r²SCAN0 gives wolframite-type InVO4 (space group P2/c) a calculated band gap of 4.0 eV.